Simulation summary

* GaP with Be impurities at 10^17 cm⁻³, grown at 850 °C under conditions corresponding to 0.3 on a scale from anion-poor (0) to anion-rich (1): HSE (33% exact exchange) defect energies in mass action decimal logarithm of the hole number density per cubic centimetre 16.98, log10 of the solubility limit in cm⁻³ 19.26, thermodynamic supersaturation -0.882 eV